Simulation summary

[DFT-r2SCAN] ScFe3Si2 in #59, (001) surface: E_vac − E_F = 3.25 eV